Simulation summary

SrCaPt3Zn in R3m by revTPSS (remark: doubtful: it includes the strain energy of another functional's geometry) => energy of mixing from Ca2Pt3Zn and Sr2Pt3Zn in the R-3m structure 7.240 meV/atom